{"compound": "initially bare cubic TaN(100), then modified (N replaced by O: 5.2 per nm²)", "system": "recoil ejection of O from the surface, kick along the outward normal to the O atom, which has 2 O-Ta bonds to the surface and is outermost, 0.77 nm² cell at 0 K", "method": "r2SCAN molecular dynamics", "remark": "not checked against measurements; r2SCAN probably overstates the slab's magnetism", "threshold recoil energy [eV]": 8.87, "ratio of the threshold recoil energy to the frozen-atom removal energy": 1.08}
{"compound": "rearranged form of amorphous Si3N4 with NH2 and NH, then modified (added HF: 5.2 per nm²)", "system": "recoil ejection of NH3 from the surface, kick along the outward normal to the group NH3 as a whole, which has no covalent bonds to the surface and whose N lies 2.21 Å below the highest atom, 1.16 nm² cell at 0 K", "method": "r2SCAN molecular dynamics", "remark": "not checked against measurements; may be off, as the trajectory didn't conserve energy well; a learned potential made the glass; the threshold for a recoil of one of its atoms alone could be quite different", "threshold recoil energy [eV]": 0.560, "ratio of the threshold recoil energy to the frozen-atom removal energy": 1.15}
{"compound": "SiO2(101) (α-cristobalite) with a surface F density of 4.9 nm⁻²", "system": "recoil ejection of Si from the surface, kick along the outward normal to the Si atom, which has 4 Si-O bonds to the surface and lies 2.44 Å below the highest atom, 1.63 nm² cell at 0 K", "method": "r2SCAN molecular dynamics", "remark": "not checked against measurements; it probably has to squeeze past another atom", "threshold recoil energy [eV]": 30.9, "ratio of the threshold recoil energy to the frozen-atom removal energy": 1.43}
{"compound": "clean Al(110) surface after addition of 4.4 Br/nm²", "system": "recoil ejection of AlBr from the surface, kick along the outward normal to the group AlBr as a whole, which has 7 Al-Al bonds to the surface and whose Al lies 2.31 Å below the highest atom, 0.90 nm² cell at 0 K", "method": "r2SCAN molecular dynamics", "remark": "this method missed its lab check on differences between elements' cohesive energies; the threshold for a recoil of one of its atoms alone could be quite different", "threshold recoil energy [eV]": 3.07, "ratio of the threshold recoil energy to the frozen-atom removal energy": 1.22}
{"compound": "(100) surface of TiN, initially bare, where 5.6 N per nm² are each replaced by 2 O", "system": "recoil ejection of O from the surface, kick along the outward normal to the O atom, which has 4 O-Ti bonds to the surface and lies 2.09 Å below the highest atom, 0.71 nm² cell at 0 K", "method": "r2SCAN molecular dynamics", "remark": "not checked against measurements", "threshold recoil energy [eV]": 10.6, "ratio of the threshold recoil energy to the frozen-atom removal energy": 1.23}
{"compound": "wz-ZnO(10-10) (bare, then O exchanged for 2 F, 6.0/nm²)", "system": "recoil ejection of ZnF from the surface, kick along the outward normal to the group ZnF as a whole with ligands that it shared with its neighbours, which has 1 Zn-O, 2 Zn-F and 1 F-Zn bonds to the surface and whose Zn lies 0.75 Å below the highest atom, 1.34 nm² cell at 0 K", "method": "r2SCAN molecular dynamics", "remark": "not checked against measurements; may be off, as the trajectory didn't conserve energy well; the fragment may still share charge with the slab where its flight was stopped; the threshold for a recoil of one of its atoms alone could be quite different", "threshold recoil energy (at which the Zn leaves as ZnF2) [eV]": 11.8}
{"compound": "(100) surface of MgO, initially bare, where 2.8 O per nm² are each replaced by 2 F", "system": "recoil ejection of Mg from the surface, kick along the outward normal to the Mg atom, which has 4 Mg-F bonds to the surface and is outermost, 1.41 nm² cell at 0 K", "method": "r2SCAN molecular dynamics", "remark": "not checked against measurements", "threshold recoil energy [eV]": 15.8, "ratio of the threshold recoil energy to the frozen-atom removal energy": 1.12}
{"compound": "monoclinic HfO2 (-111) surface, originally unterminated, in which S replaces O at 3.1 per square nanometre", "system": "recoil ejection of HfS from the surface, kick along the outward normal to the group HfS as a whole with ligands that it shared with its neighbours, which has 4 Hf-O, 1 Hf-S and 1 S-Hf bonds to the surface and whose Hf lies 1.48 Å below the highest atom, 1.31 nm² cell at 0 K", "method": "r2SCAN molecular dynamics", "remark": "not checked against measurements; may be off, as the trajectory didn't conserve energy well; the threshold for a recoil of one of its atoms alone could be quite different", "threshold recoil energy (at which the Hf leaves as HfS2) [eV]": 16.8}
{"compound": "initially bare Ge(100), with buckled dimers (p(2×2)), then modified (added F: 3.1 per nm²)", "system": "recoil ejection of GeF from the surface, kick along the outward normal to the group GeF as a whole, which has 3 Ge-Ge bonds to the surface and whose Ge lies 1.67 Å below the highest atom, 1.28 nm² cell at 0 K", "method": "r2SCAN molecular dynamics", "remark": "this method missed its lab check on differences between elements' cohesive energies; a weaker kick sends it skimming sideways, and might free it in the end; the threshold for a recoil of one of its atoms alone could be quite different", "threshold recoil energy [eV]": 5.52, "ratio of the threshold recoil energy to the frozen-atom removal energy": 1.21}
{"compound": "Si0.5Ge0.5(100)-(2×1), with one H on each dimer atom, then modified (added HF: 3.3 per nm²)", "system": "recoil ejection of GeHSiF3 from the surface, kick along the outward normal to the group GeHSiF3 as a whole, which has 2 Ge-Ge bonds to the surface and whose Ge lies 3.13 Å below the highest atom, 1.22 nm² cell at 0 K", "method": "r2SCAN molecular dynamics", "remark": "not checked against measurements; may be off, as the trajectory didn't conserve energy well; may be lower, as a weaker kick's trajectory was cut short; the threshold for a recoil of one of its atoms alone could be quite different", "threshold recoil energy [eV]": 6.12, "ratio of the threshold recoil energy to the frozen-atom removal energy": 1.43}